Simulation summary

cubic Sn$_3$Li$_8$Na$_4$P in Pm-3m by r²SCAN -> bulk modulus 29 GPa
Cu3Ga3Al4 in Im-3m by r²SCAN -> bulk modulus 92 GPa
Mg2CdZnTe4 in Cm by r2SCAN+rVV10 -> bulk modulus 42 GPa
triclinic SnTi$_3$O$_7$ in P-1 by r²SCAN -> bulk modulus 142 GPa
cubic V$_2$TiSc in Fm-3m by GGA-PBEsol -> bulk modulus 105 GPa
RaPrCuS3 in Pnma by r2SCAN+rVV10 -> bulk modulus 50 GPa
triclinic Mo$_2$Hg$_2$O$_7$ in P-1 by GGA-PBEsol -> bulk modulus 23 GPa
cubic CuCs$_2$SbCl$_6$ by r2SCAN+U+rVV10 -> bulk modulus 36 GPa
Sb2TeS2 in R-3m by r2SCAN+rVV10 -> bulk modulus 35 GPa
tetragonal Ga$_2$HfMg in P4/mmm by GGA-PBEsol -> bulk modulus 94 GPa
monoclinic AgGeSbSe$_3$ in Cc by r²SCAN -> bulk modulus 27 GPa
orthorhombic Sn$_2$PdTl$_2$Cs$_2$Te$_9$ in Fmmm by r2SCAN+rVV10 -> bulk modulus 23 GPa
hexagonal NbMgB$_4$ in P6/mmm by GGA-PBEsol -> bulk modulus 202 GPa
tetragonal Pd$_2$TiSrSb$_2$ in I-42d by r²SCAN -> bulk modulus 84 GPa
pyrite-type MgTe2 in Pa-3 by r²SCAN -> bulk modulus 41 GPa
ZnBe3Se4 in I-42m by r²SCAN -> bulk modulus 76 GPa
cubic MgBiEr$_3$Se$_3$ in Pm-3m by r2SCAN+rVV10 -> bulk modulus 72 GPa
rhombohedral Hf$_3$Pt$_4$S$_{14}$ in R-3 by r2SCAN+rVV10 -> bulk modulus 43 GPa
hexagonal AlTi$_2$C$_2$ in P-6m2 by r²SCAN -> bulk modulus 184 GPa
ZnAl2SnN4 in I-4 by r²SCAN -> bulk modulus 182 GPa
YZrSi2O3N3 in Cc by r²SCAN -> bulk modulus 168 GPa
monoclinic MoWTiO$_8$ in P2$_1$ by r2SCAN+rVV10 -> bulk modulus 97 GPa
cubic Mn$_2$SrBaO$_6$ in Fm-3m by r2SCAN+U -> bulk modulus 179 GPa
trigonal Bi$_8$Cu$_3$LiTe$_2$ in P3m1 by r2SCAN+rVV10 -> bulk modulus 40 GPa
monoclinic Zr$_4$C$_3$ in C2/m by GGA-PBEsol -> bulk modulus 180 GPa
tetragonal In$_2$TlKTeSe$_3$ in P4/mbm by r2SCAN+rVV10 -> bulk modulus 27 GPa
monoclinic MgNa$_2$SiS$_4$ in Pc by r2SCAN+rVV10 -> bulk modulus 26 GPa
triclinic Ti$_5$Hf$_6$CoYCa$_3$O$_{28}$ in P1 by r2SCAN+rVV10 -> bulk modulus 179 GPa
RbKMgCl4 in Pnma by r²SCAN -> bulk modulus 12 GPa
perovskite GaErO$_3$ by r²SCAN -> bulk modulus 208 GPa
monoclinic AuPO$_4$ (gold(III) phosphate) in C2/c by r²SCAN -> bulk modulus 33 GPa
trigonal Zr$_2$NTe$_2$ in P-3m1 by r²SCAN -> bulk modulus 39 GPa